Simulation summary

monoclinic Cs2Be2S3 in C2/c by DFT-HSE06 → calculated energy band gap 4.40 eV